Simulation summary

Within scalar-relativistic r²SCAN, the Cr–Hg pair (neutral atoms, isolated) (lowest electronic state found) is found to have an energy separation of the two lowest-lying electronic configurations found at an internuclear distance of 1.2 Å of 0.07 eV, an energy separation of the two lowest-lying electronic configurations found at an internuclear distance of 1.3 Å of 0.15 eV, an energy separation of the two lowest-lying electronic configurations found at an internuclear distance of 1.4 Å of 0.71 eV, an energy separation of the two lowest-lying electronic configurations found at an internuclear distance of 1.5 Å of 0.19 eV, an energy separation of the two lowest-lying electronic configurations found at an internuclear distance of 1.6 Å of 0.18 eV and an energy separation of the two lowest-lying electronic configurations found at an internuclear distance of 1.8 Å of 0.91 eV.
one Fe atom on free-standing monolayer GaS with one S vacancy in the upper face (where it lands from above, in a periodic sheet of 63 atoms) was studied in r²SCAN+rVV10, where its highest occupied level relative to vacuum on the atom side equals -5.24 eV and its lowest unoccupied eigenvalue aligned to the electrostatic vacuum potential on the atom's side equals -3.87 eV.